Calculated properties

[derived from HSE06, and from the study of doping limits (r2SCAN, against HSE06's band edges)] orthorhombic perovskite PrInO3: separation of the n-type and p-type Fermi-level pinning energies = 3.34 eV
[derived from HSE06, and from the study of doping limits (r2SCAN, against HSE06's band edges)] Zn2InSbO6 (No. 146): separation of the n-type and p-type Fermi-level pinning energies = 1.42 eV
[derived from HSE06, and from the study of doping limits (r2SCAN+rVV10, against HSE06's band edges)] SmZnPO (No. 166): separation of the n-type and p-type Fermi-level pinning energies = 2.21 eV
[derived from HSE06, and from the study of doping limits (r2SCAN+rVV10, against HSE06's band edges)] InSbTe3 (No. 160): separation of the n-type and p-type Fermi-level pinning energies = 0.72 eV
[derived from HSE06, and from the study of doping limits (r2SCAN, against HSE06's band edges)] lithium lanthanum selenide LiLaSe2 (No. 166): separation of the n-type and p-type Fermi-level pinning energies = 1.83 eV
[derived from HSE06, and from the study of doping limits (r2SCAN, against HSE06's band edges)] BaCuScS3 (Cmcm): separation of the n-type and p-type Fermi-level pinning energies = 2.12 eV
[derived from HSE06, and from the study of doping limits (r2SCAN, against HSE06's band edges)] copper magnesium gallium selenide CuMg2GaSe4 (No. 82): separation of the n-type and p-type Fermi-level pinning energies = 1.10 eV
[derived from HSE06, and from the study of doping limits (r2SCAN+rVV10, against HSE06's band edges)] stannite-type Cu2ZnGeS4: separation of the n-type and p-type Fermi-level pinning energies = 0.66 eV
[derived from HSE06, and from the study of doping limits (r2SCAN+rVV10, against HSE06's band edges)] Ba3ZnON2 (No. 123): separation of the n-type and p-type Fermi-level pinning energies = 0.33 eV
[derived from HSE06, and from the study of doping limits (r2SCAN, against HSE06's band edges)] SrZnAsF (P4/nmm): separation of the n-type and p-type Fermi-level pinning energies = 2.01 eV
[derived from HSE06, and from the study of doping limits (r2SCAN, against HSE06's band edges)] zinc-blende GaN: separation of the n-type and p-type Fermi-level pinning energies = 4.41 eV
[derived from HSE06, and from the study of doping limits (r2SCAN, against HSE06's band edges)] Zn2Si2AsP3 (No. 5): separation of the n-type and p-type Fermi-level pinning energies = 1.87 eV
[derived from HSE06, and from the study of doping limits (r2SCAN, against HSE06's band edges)] magnesium zinc oxide Mg2ZnO3 (No. 36): separation of the n-type and p-type Fermi-level pinning energies = 4.89 eV
[derived from HSE06, and from the study of doping limits (r2SCAN, against HSE06's band edges)] copper tantalum telluride Cu3TaTe4 (No. 215): separation of the n-type and p-type Fermi-level pinning energies = 1.93 eV
[derived from HSE06, and from the study of doping limits (r2SCAN+rVV10, against HSE06's band edges)] Sr4As2O (No. 139): separation of the n-type and p-type Fermi-level pinning energies = 2.51 eV
[derived from HSE06, and from the study of doping limits (r2SCAN, against HSE06's band edges)] AlSbO4 (No. 65): separation of the n-type and p-type Fermi-level pinning energies = 2.21 eV